Simulation summary

We ran r2SCAN+U on Ba2MgMo4O10(SeO3)4 (space group P1, #1) and found that its saturation magnetisation μ_0M_s is 0.046 T. When NiUSe3 (space group Pnma, #62) is calculated with r2SCAN meta-GGA, the saturation magnetisation μ_0M_s is 0.22 T and the DOS spin polarization at E_F is 69 %. In experiments on FePd3 (Cu3Au type (L1_2), Pm-3m), the saturation moment per atom is 0.975 μB. We ran r2SCAN meta-GGA on FePd3 (space group I4/mmm, #139) and found that its saturation magnetisation μ_0M_s is 0.85 T and its DOS spin polarization at E_F is -33 %. When Tl2CdNpCl8 (space group P2/m, #10) is calculated with r2SCAN+rVV10, the saturation magnetisation μ_0M_s is 0.094 T. When Fe13Ge3 (space group Pm-3m) is calculated with r2SCAN meta-GGA, the saturation magnetisation μ_0M_s is 2.02 T and the DOS spin polarization at E_F is -48 %. When MnPa6Br15 (space group Im-3m, #229) is calculated with r2SCAN+U+rVV10, the saturation magnetisation μ_0M_s is 0.098 T and the DOS spin polarization at E_F is -89 %. When VNi5 (space group Cmmm, #65) is calculated with r2SCAN meta-GGA, the saturation magnetisation μ_0M_s is 0.075 T and the DOS spin polarization at E_F is -17 %. When Cs4Tl2O (space group R-3m, #166) is calculated with r2SCAN meta-GGA, the saturation magnetisation μ_0M_s is 0.027 T and the DOS spin polarization at E_F is -89 %.